Relaxed structures from a DFT study of these cases:
- an O vacancy with added 2 H near the interface of SiO2 on the polar faces of 4H-SiC
- an O vacancy near the interface of SiO2 on the polar faces of 4H-SiC

They can include metastable forms and reference structures, such as a clean host or a free molecule. Learned potentials proposed many of the starting structures, and made any amorphous part.

A periodic cell (C91H10O62Si120, charge +1, net moment 1 μB), relaxed in r2SCAN:
283
Lattice="11.0972 0 0 -0.4268 11.089 0 -0.8096 0.6209 25.9901" pbc="T T T"
C 4.064 4.633 0.496
C 4.933 1.633 0.636
C 3.172 7.621 0.614
C 10.852 0.109 0.748
C 7.963 1.038 0.724
C 1.888 2.379 0.747
C 0.974 5.299 0.716
C 6.16 6.86 0.689
C 8.277 9.026 0.686
C 2.319 10.556 0.745
C 10.016 3.048 0.773
C 7.035 3.886 0.767
C 9.185 6.064 0.804
C 0.184 8.285 0.791
C 5.306 9.813 0.77
Si 3.628 2.896 1.219
Si 2.756 5.85 1.156
Si 6.598 2.171 1.333
Si 5.741 5.127 1.28
Si 7.855 7.319 1.336
Si 4.879 8.081 1.317
Si 1.897 8.814 1.326
Si 7.036 10.318 1.255
Si 4.035 11.04 1.345
Si 1.461 0.658 1.362
Si 0.607 3.576 1.368
Si 8.74 4.313 1.376
Si -0.224 6.582 1.422
Si 9.984 9.497 1.359
Si 9.636 1.361 1.48
C 2.752 5.838 3.118
C 1.47 0.664 3.247
C 6.597 2.147 3.225
C 3.621 2.894 3.153
C 5.731 5.107 3.186
C 7.878 7.314 3.224
C 4.88 8.067 3.206
C 1.906 8.8 3.219
C 10.001 9.517 3.247
C 7.036 10.307 3.182
C 4.037 11.031 3.228
C 9.604 1.384 3.32
C 0.62 3.604 3.252
C 8.738 4.351 3.254
C -0.22 6.566 3.279
Si 6.173 0.425 3.845
Si 3.186 1.173 3.838
Si 5.312 3.382 3.827
Si 2.341 4.12 3.808
Si 7.44 5.589 3.841
Si 4.451 6.335 3.809
Si 1.497 7.067 3.837
Si 6.594 8.566 3.821
Si 3.608 9.302 3.847
Si 0.212 1.891 3.906
Si 8.3 2.628 3.878
Si 10.447 4.838 3.88
Si 9.584 7.799 3.873
Si 0.621 10.021 3.862
Si 8.729 10.748 3.884
C 6.172 0.414 5.746
C 3.186 1.166 5.747
C 5.315 3.375 5.735
C 2.341 4.117 5.73
C 7.444 5.59 5.742
C 4.456 6.335 5.722
C 1.492 7.067 5.74
C 6.594 8.559 5.729
C 3.608 9.299 5.748
C 0.202 1.892 5.788
C 8.299 2.627 5.767
C 10.443 4.843 5.767
C 9.587 7.802 5.762
C 0.624 10.023 5.762
C 8.727 10.753 5.774
Si 5.733 5.102 6.349
Si 1.485 0.661 6.386
Si 9.583 1.394 6.381
Si 6.587 2.135 6.369
Si 3.614 2.884 6.369
Si 0.637 3.621 6.377
Si 8.729 4.355 6.366
Si 2.762 5.838 6.365
Si -0.218 6.572 6.363
Si 7.87 7.32 6.352
Si 4.885 8.062 6.352
Si 1.908 8.792 6.374
Si 10.014 9.527 6.382
Si 7.017 10.274 6.379
Si 4.039 11.021 6.374
C 5.731 5.101 8.248
C 7.869 7.325 8.242
C 1.485 0.661 8.281
C 9.582 1.395 8.268
C 6.585 2.127 8.264
C 3.616 2.876 8.275
C 0.637 3.62 8.271
C 8.731 4.354 8.256
C 2.757 5.836 8.269
C -0.218 6.573 8.251
C 4.885 8.061 8.254
C 1.907 8.79 8.273
C 10.017 9.53 8.272
C 7.015 10.277 8.276
C 4.038 11.017 8.279
Si 7.006 3.853 8.848
Si 9.163 6.097 8.838
Si 7.876 0.913 8.906
Si 4.887 1.645 8.932
Si 1.914 2.389 8.909
Si 10.027 3.114 8.873
Si 4.025 4.6 8.891
Si 1.053 5.342 8.904
Si 6.161 6.831 8.862
Si 3.188 7.559 8.901
Si 0.199 8.291 8.894
Si 8.301 9.05 8.879
Si 5.309 9.781 8.908
Si 2.337 10.515 8.905
Si -0.656 11.259 8.893
C 6.998 3.848 10.727
C 9.156 6.101 10.716
C 7.882 0.917 10.818
C 1.918 2.393 10.815
C 10.029 3.111 10.773
C 4.016 4.598 10.804
C 1.051 5.336 10.819
C 6.16 6.832 10.764
C 3.191 7.558 10.813
C 0.192 8.278 10.794
C 8.301 9.061 10.781
C 5.31 9.779 10.82
C 2.336 10.512 10.8
C -0.656 11.262 10.786
C 4.891 1.642 10.878
Si 8.72 4.359 11.221
Si 5.731 5.092 11.32
Si 7.877 7.333 11.321
Si 1.483 0.661 11.399
Si 9.595 1.397 11.439
Si 0.629 3.607 11.443
Si -0.25 6.546 11.417
Si 4.892 8.06 11.45
Si 1.897 8.789 11.413
Si 10.024 9.534 11.39
Si 7.015 10.284 11.432
Si 6.618 2.147 11.465
Si 3.607 2.888 11.493
Si 2.757 5.842 11.451
Si 4.025 10.987 11.488
C 8.689 4.38 13.049
C 5.741 5.093 13.22
C 7.877 7.335 13.249
C 1.492 0.659 13.255
C -0.284 6.498 13.341
C 1.873 8.779 13.286
C 10.025 9.53 13.264
C 7.018 10.288 13.322
C 9.614 1.401 13.377
C 6.654 2.16 13.414
C 0.614 3.588 13.357
C 2.771 5.852 13.366
C 4.908 8.052 13.393
C 4.023 10.965 13.432
C 3.614 2.914 13.462
Si 7.453 5.599 13.466
Si 10.31 4.721 13.919
Si 4.511 6.316 13.936
Si 1.42 7.067 13.919
Si 9.603 7.799 13.863
Si 0.629 10.032 13.883
Si 8.74 10.749 13.917
Si 6.174 0.42 13.998
Si 3.166 1.143 13.96
Si 0.242 1.847 13.976
Si 8.427 2.759 13.956
Si 5.38 3.399 13.966
Si 2.268 4.173 14.037
Si 6.624 8.568 13.958
Si 3.539 9.186 14.039
C 9.356 3.796 15.305
H 1.255 7.143 15.364
O 9.477 7.922 15.485
O 0.702 10.2 15.526
O 8.744 10.511 15.547
O 6.149 0.468 15.626
O 2.943 1.073 15.591
O 0.42 1.632 15.635
O 5.636 3.672 15.569
O 1.978 4.434 15.648
O 4.809 6.145 15.55
O 6.955 8.581 15.583
O 3.307 8.793 15.629
Si 8.452 9.02 16.14
Si 1.528 0.539 16.225
H 9.269 3.946 16.376
Si 5.212 4.904 16.539
H 10.338 1.707 17.045
H 3.759 10.619 16.978
Si 2.399 5.055 17.101
O 2.423 6.669 17.103
Si 3.046 8.169 17.131
Si 5.014 11.339 17.066
H 7.525 2.097 17.366
O 3.893 4.497 17.371
O 5.067 1.688 17.715
O 6.284 5.254 17.685
O 8.712 8.977 17.703
O 4.498 8.096 17.826
O 1.239 11.479 17.818
O 9.942 1.471 17.894
O 5.992 10.342 17.923
O 2.028 9.037 18.047
O 1.517 4.489 18.324
Si 8.592 2.214 18.36
O 8.857 3.824 18.538
O 9.014 6.521 18.707
Si 5.539 8.97 18.695
Si 8.39 7.999 18.95
Si 1.467 10.284 18.93
O 6.773 7.995 19.043
Si 4.627 2.245 19.175
O 3.048 2.579 19.329
Si 5.932 5.061 19.306
Si 8.785 5.12 19.505
O 5.502 3.527 19.555
O 0.048 10.014 19.636
O 8.127 1.5 19.741
Si 1.909 3.663 19.683
H 4.892 5.981 19.751
O 7.302 5.255 20.143
O 4.826 9.43 20.057
O 2.515 10.623 20.137
O 5.024 1.062 20.187
O 0.55 2.963 20.227
O 9.004 8.636 20.282
O 9.88 4.914 20.666
Si 4.061 10.711 20.665
Si 10.074 9.722 20.815
O 2.437 4.661 20.875
Si 8.647 1.204 21.243
Si -0.494 3.608 21.308
O 9.25 11.035 21.281
O 9.494 2.516 21.705
O 1.049 6.709 21.746
O -0.248 9.04 22.064
O 7.335 0.949 22.181
Si 1.657 5.263 22.175
O 4.499 10.696 22.222
O 0.435 4.214 22.514
Si 0.187 7.651 22.746
Si 5.622 11.537 23.056
O 9.962 6.805 23.194
O 2.543 5.543 23.501
O 5.23 1.585 23.83
O 1.135 7.932 24.036
O 8.838 4.462 24.09
O 4.091 3.703 24.21
O 9.771 2.033 24.301
O 5.092 5.984 24.307
O 3.938 8.174 24.258
O 6.68 8.247 24.267
O 2.399 10.116 24.326
O 8.712 10.375 24.318
O 6.165 10.656 24.283
O 0.003 11.233 24.32
O 2.623 1.581 24.355
Si 9.593 5.881 24.461
Si 3.683 5.183 24.597
Si 4.073 2.208 24.74
Si 5.326 7.511 24.808
Si 2.443 8.559 24.752
Si 7.317 9.672 24.819
Si 1.503 11.316 24.89
Si 9.636 11.626 24.87
Si 8.804 3.122 25.032
O 7.454 2.136 25.316
O -0.09 5.667 25.276
O 8.55 6.764 25.346
H 0.997 3.013 25.641
H 6.258 4.496 25.662
H -0.645 8.857 25.685
H 4.466 10.444 25.667

A periodic cell (C91H10O62Si120, charge +4), relaxed in r2SCAN:
283
Lattice="11.0972 0 0 -0.4268 11.089 0 -0.8096 0.6209 25.9901" pbc="T T T"
C 4.054 4.643 0.492
C 4.925 1.645 0.649
C 3.17 7.632 0.616
C 7.957 1.045 0.732
C 0.97 5.308 0.72
C 6.156 6.868 0.689
C 8.273 9.034 0.692
C 2.315 10.567 0.749
C 10.847 0.119 0.76
C 1.882 2.389 0.755
C 10.009 3.06 0.781
C 7.031 3.897 0.769
C 9.183 6.074 0.808
C 0.181 8.296 0.796
C 5.301 9.824 0.779
Si 3.62 2.908 1.224
Si 2.752 5.862 1.155
Si 6.593 2.183 1.335
Si 5.735 5.137 1.276
Si 7.852 7.327 1.337
Si 4.877 8.091 1.319
Si 1.895 8.825 1.327
Si 7.032 10.328 1.26
Si 1.457 0.669 1.366
Si 0.602 3.586 1.372
Si 8.735 4.326 1.38
Si -0.226 6.593 1.423
Si 9.98 9.506 1.365
Si 4.03 11.05 1.35
Si 9.63 1.372 1.487
C 2.752 5.852 3.124
C 6.596 2.161 3.233
C 3.62 2.909 3.162
C 5.73 5.12 3.19
C 7.877 7.327 3.23
C 4.881 8.079 3.214
C 1.907 8.813 3.226
C 7.036 10.319 3.192
C 4.036 11.045 3.238
C 1.469 0.677 3.256
C 9.603 1.398 3.331
C 0.618 3.619 3.261
C 8.736 4.366 3.263
C -0.22 6.58 3.286
C 10 9.53 3.256
Si 6.173 0.44 3.845
Si 3.186 1.188 3.837
Si 5.312 3.397 3.825
Si 2.34 4.135 3.807
Si 7.439 5.603 3.84
Si 4.451 6.348 3.807
Si 1.498 7.081 3.836
Si 6.595 8.578 3.821
Si 3.609 9.315 3.846
Si 0.212 1.905 3.907
Si 8.3 2.643 3.878
Si 10.446 4.853 3.88
Si 9.583 7.812 3.872
Si 0.622 10.035 3.86
Si 8.729 10.761 3.885
C 5.318 3.392 5.745
C 2.343 4.135 5.738
C 4.461 6.351 5.732
C 6.598 8.574 5.74
C 6.176 0.433 5.757
C 3.189 1.183 5.754
C 0.206 1.908 5.798
C 8.303 2.645 5.779
C 10.446 4.86 5.778
C 7.448 5.606 5.753
C 1.494 7.084 5.751
C 9.59 7.817 5.771
C 3.613 9.315 5.756
C 0.628 10.04 5.769
C 8.731 10.77 5.784
Si 5.737 5.118 6.348
Si 7.875 7.336 6.349
Si 4.889 8.079 6.347
Si 1.49 0.677 6.38
Si 9.588 1.412 6.376
Si 6.591 2.156 6.365
Si 3.617 2.902 6.36
Si 0.64 3.637 6.371
Si 8.733 4.373 6.361
Si 2.766 5.855 6.359
Si -0.216 6.589 6.36
Si 1.913 8.811 6.369
Si 10.019 9.544 6.374
Si 7.02 10.291 6.372
Si 4.042 11.038 6.366
C 1.494 0.68 8.291
C 9.59 1.415 8.281
C 6.593 2.154 8.285
C 3.621 2.897 8.282
C 0.643 3.638 8.283
C 8.74 4.372 8.273
C 5.741 5.119 8.269
C 2.765 5.857 8.277
C -0.214 6.593 8.27
C 7.879 7.34 8.261
C 4.891 8.082 8.264
C 1.915 8.814 8.284
C 10.024 9.551 8.28
C 7.021 10.296 8.286
C 4.044 11.038 8.287
Si 9.17 6.109 8.842
Si 7.883 0.931 8.891
Si 4.889 1.666 8.916
Si 1.923 2.407 8.899
Si 10.035 3.135 8.866
Si 7.023 3.88 8.852
Si 4.031 4.619 8.883
Si 1.063 5.362 8.892
Si 6.165 6.853 8.856
Si 3.194 7.582 8.894
Si 0.209 8.317 8.883
Si 8.311 9.07 8.865
Si 5.313 9.802 8.897
Si 2.347 10.538 8.903
Si -0.644 11.278 8.883
C 7.89 0.939 10.824
C 1.93 2.412 10.823
C 10.044 3.128 10.799
C 7.03 3.881 10.776
C 4.023 4.618 10.814
C 1.062 5.358 10.822
C 9.166 6.107 10.759
C 6.165 6.858 10.776
C 3.197 7.585 10.821
C 0.208 8.312 10.8
C 8.315 9.084 10.785
C 5.315 9.806 10.832
C 2.352 10.542 10.824
C -0.638 11.282 10.794
C 4.892 1.669 10.884
Si 8.76 4.365 11.249
Si 5.73 5.121 11.307
Si 7.882 7.36 11.301
Si 1.497 0.687 11.405
Si 9.611 1.405 11.406
Si 6.612 2.167 11.419
Si 0.654 3.627 11.418
Si 2.765 5.87 11.439
Si -0.225 6.585 11.383
Si 4.891 8.088 11.443
Si 1.913 8.82 11.417
Si 10.037 9.558 11.377
Si 7.022 10.299 11.403
Si 3.61 2.912 11.489
Si 4.041 11.02 11.485
C 8.677 4.429 13.201
C 5.718 5.125 13.228
C 7.884 7.383 13.248
C 1.502 0.691 13.277
C -0.257 6.562 13.319
C 1.892 8.828 13.305
C 10.038 9.553 13.273
C 7.028 10.307 13.316
C 9.627 1.407 13.381
C 6.623 2.188 13.397
C 0.635 3.607 13.354
Si 7.396 5.684 13.436
C 2.77 5.887 13.366
C 4.902 8.088 13.406
C 3.61 2.942 13.494
C 4.05 11.014 13.507
Si 8.369 2.669 13.84
Si 10.45 4.825 13.827
Si 9.611 7.831 13.846
Si 6.206 0.447 13.932
Si 4.494 6.358 13.93
Si 1.449 7.121 13.923
Si 0.638 10.066 13.902
Si 8.757 10.745 13.885
Si 3.163 1.177 14.014
Si 0.255 1.874 13.987
Si 5.358 3.441 13.964
Si 2.283 4.215 14.045
Si 6.612 8.583 13.951
Si 3.551 9.237 14.07
C 9.068 4.096 14.856
H 1.262 7.185 15.367
O 9.496 7.931 15.477
O 0.637 10.238 15.547
O 2.926 1.063 15.643
O 5.647 3.692 15.583
O 1.944 4.503 15.645
H 8.479 4.7 15.553
O 4.793 6.18 15.55
O 6.944 8.571 15.586
O 8.62 10.522 15.559
O 6.647 0.515 15.693
O 0.389 1.681 15.654
O 3.323 8.942 15.677
H 7.132 11.14 15.715
Si 8.444 8.97 16.143
Si 1.491 0.566 16.258
Si 5.151 4.931 16.518
H 10.2 1.833 16.905
Si 2.35 5.128 17.102
O 2.423 6.742 17.111
Si 3.05 8.246 17.142
Si 6.394 0.839 17.407
O 3.848 4.547 17.367
O 5.024 1.657 17.621
O 9.717 1.567 17.705
O 6.247 5.212 17.695
O 8.696 8.942 17.704
H 7.531 4.157 17.772
O 4.527 8.153 17.787
O 1.572 0.426 17.851
O 6.016 10.403 17.932
O 2.071 9.13 18.067
Si 8.303 1.962 18.303
O 8.296 3.77 18.294
O 1.458 4.538 18.305
O 8.85 6.425 18.634
Si 5.515 9.027 18.703
Si 8.351 7.96 18.95
Si 1.422 10.325 18.963
Si 4.528 2.228 19.104
O 6.743 8.045 19.067
O 2.969 2.563 19.183
Si 5.765 5.069 19.333
O 5.405 3.514 19.492
Si 8.592 5.082 19.489
Si 1.86 3.652 19.63
O 0 9.987 19.625
H 4.728 6.015 19.708
O 8.131 1.502 19.807
O 4.758 9.48 20.025
O 4.994 1.059 20.087
O 0.54 2.875 20.152
O 7.147 5.243 20.167
O 2.444 10.69 20.178
O 9.071 8.471 20.267
O 9.751 4.612 20.427
Si 3.999 10.748 20.674
O 2.415 4.608 20.83
Si 10.068 9.627 20.827
O 9.145 10.888 21.238
Si 8.635 1.108 21.322
Si -0.499 3.471 21.259
O 9.556 2.366 21.745
O 1.034 6.677 21.708
Si 1.64 5.232 22.14
O -0.23 9.005 22.07
O 7.295 0.927 22.194
O 4.457 10.749 22.206
O 0.374 4.205 22.405
Si 0.207 7.611 22.758
Si 5.585 11.531 23.098
O 9.974 6.768 23.179
O 2.515 5.478 23.466
O 5.218 1.587 23.859
O 1.171 7.891 24.022
O 8.83 4.462 24.087
O 4.101 3.706 24.213
O 9.769 2.046 24.314
O 5.059 6.001 24.288
O 3.946 8.207 24.255
O 6.689 8.237 24.269
O 2.369 10.119 24.315
O 8.687 10.403 24.312
O 6.132 10.622 24.286
O -0.012 11.24 24.322
O 2.612 1.59 24.358
Si 9.588 5.875 24.473
Si 3.665 5.181 24.591
Si 4.056 2.219 24.762
Si 5.322 7.518 24.808
Si 2.449 8.569 24.756
Si 7.313 9.667 24.828
Si 1.489 11.325 24.894
Si 9.626 11.638 24.887
Si 8.795 3.129 25.045
O 7.451 2.134 25.322
O -0.09 5.668 25.278
O 8.555 6.772 25.349
H 0.991 3.023 25.65
H 6.255 4.505 25.663
H -0.65 8.87 25.69
H 4.458 10.454 25.676

A periodic cell (C91H10O62Si120, charge +4), relaxed in r2SCAN:
283
Lattice="11.0972 0 0 -0.4268 11.089 0 -0.8096 0.6209 25.9901" pbc="T T T"
C 4.055 4.646 0.496
C 3.171 7.637 0.619
C 7.959 1.049 0.735
C 4.928 1.648 0.651
C 0.972 5.313 0.724
C 6.157 6.872 0.691
C 8.275 9.039 0.694
C 10.848 0.125 0.761
C 1.884 2.394 0.759
C 10.011 3.065 0.783
C 7.033 3.902 0.773
C 9.184 6.079 0.814
C 0.183 8.301 0.799
C 5.304 9.828 0.783
C 2.316 10.572 0.753
Si 3.622 2.912 1.23
Si 2.753 5.866 1.16
Si 6.597 2.188 1.341
Si 5.738 5.141 1.282
Si 7.853 7.332 1.343
Si 4.879 8.096 1.324
Si 1.897 8.83 1.333
Si 7.034 10.332 1.266
Si 1.459 0.674 1.371
Si 0.605 3.591 1.377
Si 8.737 4.33 1.387
Si -0.224 6.598 1.429
Si 9.983 9.511 1.369
Si 4.033 11.054 1.355
Si 9.632 1.377 1.491
C 2.756 5.857 3.128
C 6.601 2.165 3.237
C 3.624 2.913 3.166
C 5.734 5.124 3.194
C 7.881 7.332 3.235
C 4.885 8.084 3.217
C 1.911 8.818 3.23
C 7.04 10.324 3.196
C 4.04 11.049 3.241
C 1.473 0.682 3.259
C 9.607 1.403 3.334
C 0.622 3.623 3.264
C 8.74 4.37 3.268
C -0.217 6.584 3.29
C 10.004 9.534 3.259
Si 3.19 1.192 3.843
Si 5.316 3.401 3.832
Si 2.344 4.139 3.812
Si 7.444 5.608 3.846
Si 4.456 6.353 3.813
Si 1.502 7.086 3.841
Si 6.599 8.583 3.827
Si 6.177 0.444 3.851
Si 0.216 1.91 3.912
Si 8.304 2.647 3.885
Si 10.45 4.858 3.885
Si 9.588 7.817 3.878
Si 3.613 9.32 3.852
Si 0.626 10.039 3.866
Si 8.733 10.766 3.891
C 5.325 3.397 5.749
C 2.349 4.139 5.742
C 4.468 6.356 5.736
C 6.604 8.579 5.745
C 6.182 0.438 5.762
C 3.195 1.187 5.759
C 0.212 1.912 5.802
C 8.309 2.649 5.784
C 10.452 4.864 5.782
C 7.454 5.61 5.758
C 1.5 7.089 5.755
C 9.596 7.823 5.776
C 3.619 9.319 5.76
C 0.634 10.045 5.773
C 8.737 10.775 5.788
Si 1.496 0.682 6.386
Si 9.594 1.416 6.384
Si 6.598 2.16 6.373
Si 3.624 2.906 6.366
Si 0.647 3.641 6.377
Si 8.74 4.377 6.368
Si 5.744 5.122 6.354
Si 2.772 5.86 6.365
Si -0.21 6.594 6.366
Si 7.881 7.341 6.357
Si 4.896 8.084 6.353
Si 1.919 8.815 6.374
Si 10.025 9.549 6.382
Si 7.027 10.295 6.38
Si 4.048 11.042 6.373
C 1.501 0.685 8.295
C 9.599 1.419 8.288
C 6.602 2.158 8.29
C 3.63 2.901 8.286
C 0.651 3.642 8.288
C 8.748 4.377 8.278
C 5.75 5.123 8.273
C 2.773 5.861 8.282
C -0.206 6.598 8.273
C 7.887 7.346 8.267
C 4.9 8.087 8.269
C 1.923 8.817 8.287
C 10.032 9.556 8.286
C 7.03 10.301 8.291
C 4.053 11.042 8.292
Si 9.177 6.114 8.849
Si 7.892 0.935 8.902
Si 4.898 1.67 8.923
Si 1.931 2.411 8.904
Si 10.042 3.138 8.873
Si 7.032 3.884 8.859
Si 4.041 4.623 8.887
Si 1.071 5.366 8.896
Si 6.174 6.858 8.864
Si 3.203 7.587 8.898
Si 0.217 8.321 8.889
Si 8.319 9.076 8.877
Si 5.324 9.808 8.907
Si 2.354 10.542 8.908
Si -0.635 11.283 8.893
C 7.902 0.943 10.832
C 1.941 2.416 10.829
C 10.053 3.131 10.804
C 7.039 3.885 10.78
C 4.035 4.623 10.819
C 1.071 5.362 10.824
C 9.174 6.112 10.765
C 6.176 6.863 10.783
C 3.209 7.59 10.825
C 0.217 8.315 10.803
C 8.325 9.091 10.795
C 5.328 9.812 10.839
C 2.36 10.545 10.824
C -0.625 11.287 10.806
C 4.903 1.672 10.887
Si 8.768 4.368 11.256
Si 5.744 5.125 11.314
Si 7.893 7.368 11.311
Si 1.512 0.691 11.414
Si 9.621 1.407 11.42
Si 6.624 2.169 11.431
Si 0.662 3.631 11.42
Si 2.774 5.875 11.438
Si -0.217 6.59 11.387
Si 4.904 8.095 11.449
Si 1.923 8.823 11.417
Si 10.048 9.562 11.391
Si 7.034 10.308 11.43
Si 3.623 2.915 11.488
Si 4.048 11.022 11.493
C 8.689 4.435 13.205
C 5.732 5.131 13.24
C 1.523 0.699 13.3
C -0.247 6.566 13.321
C 7.895 7.393 13.256
C 1.904 8.829 13.305
C 10.051 9.561 13.28
C 7.04 10.32 13.339
C 9.64 1.412 13.393
C 6.635 2.191 13.392
C 0.645 3.612 13.357
Si 7.411 5.695 13.442
C 2.779 5.891 13.363
C 4.918 8.095 13.412
C 3.625 2.947 13.498
C 4.054 11.014 13.482
Si 8.374 2.667 13.846
Si 10.457 4.831 13.827
Si 4.501 6.367 13.921
Si 1.457 7.124 13.918
Si 9.623 7.839 13.859
Si 0.652 10.065 13.901
Si 8.763 10.753 13.932
Si 6.21 0.449 13.994
Si 3.196 1.18 14.005
Si 0.265 1.881 13.99
Si 5.378 3.44 13.961
Si 2.292 4.219 14.037
Si 6.631 8.604 13.969
Si 3.565 9.245 14.062
C 9.073 4.1 14.858
H 1.276 7.188 15.363
O 4.771 6.188 15.549
O 9.505 7.914 15.489
O 6.295 0.596 15.639
O 5.623 3.683 15.598
O 1.953 4.493 15.643
H 8.489 4.714 15.551
O 6.97 8.59 15.598
O 0.708 10.242 15.552
O 8.756 10.511 15.574
O 2.99 1.105 15.697
O 0.421 1.685 15.663
O 3.34 8.948 15.679
Si 8.476 9.001 16.14
Si 1.505 0.571 16.262
Si 5.137 4.943 16.506
H 4.138 1.45 16.847
H 10.111 1.744 16.865
Si 2.344 5.123 17.096
O 2.411 6.734 17.113
Si 3.053 8.233 17.128
Si 6.394 0.734 17.227
O 3.842 4.535 17.37
O 4.847 1.53 17.574
O 9.651 1.522 17.689
H 7.539 4.145 17.716
O 6.234 5.241 17.677
O 8.711 8.933 17.71
O 4.521 8.107 17.794
O 1.62 0.433 17.857
O 5.982 10.371 17.91
O 2.083 9.122 18.062
Si 8.231 1.926 18.268
O 8.27 3.739 18.262
O 1.454 4.528 18.3
O 8.834 6.391 18.617
Si 5.519 8.99 18.688
Si 8.36 7.937 18.931
Si 1.43 10.308 18.961
O 6.75 8.02 19.062
Si 4.485 2.204 19.151
O 2.949 2.563 19.223
Si 5.761 5.034 19.295
O 5.458 3.44 19.36
Si 8.572 5.05 19.467
Si 1.826 3.666 19.642
O 0.005 9.985 19.616
H 4.683 5.905 19.729
O 8.074 1.486 19.779
O 5.021 1.013 20.041
O 4.771 9.444 20.02
O 0.521 2.867 20.15
O 7.126 5.196 20.151
O 2.459 10.678 20.171
O 9.094 8.426 20.253
O 9.726 4.587 20.414
Si 4.013 10.707 20.666
O 2.392 4.608 20.84
Si 10.061 9.608 20.807
O 9.112 10.862 21.187
Si 8.607 1.085 21.285
Si -0.527 3.455 21.258
O 9.534 2.336 21.72
O 1.019 6.673 21.717
O -0.235 9.011 22.061
O 7.279 0.913 22.176
Si 1.613 5.227 22.156
O 4.455 10.746 22.196
O 0.345 4.196 22.4
Si 0.199 7.62 22.763
Si 5.58 11.526 23.099
O 9.966 6.78 23.187
O 2.495 5.46 23.478
O 5.208 1.585 23.847
O 1.172 7.903 24.018
O 8.83 4.467 24.088
O 4.11 3.711 24.215
O 9.767 2.053 24.311
O 5.046 6.009 24.284
O 3.946 8.219 24.255
O 6.686 8.242 24.269
O 2.369 10.129 24.316
O 8.685 10.411 24.31
O 6.131 10.624 24.287
O -0.012 11.248 24.323
O 2.61 1.599 24.361
Si 9.583 5.882 24.479
Si 3.66 5.181 24.599
Si 4.057 2.224 24.765
Si 5.319 7.524 24.811
Si 2.449 8.579 24.76
Si 7.314 9.67 24.831
Si 1.488 11.332 24.899
Si 9.625 11.645 24.888
Si 8.795 3.134 25.048
O 7.45 2.139 25.324
O -0.092 5.678 25.28
O 8.548 6.775 25.354
H 0.994 3.027 25.654
H 6.258 4.51 25.667
H -0.647 8.875 25.693
H 4.46 10.458 25.68
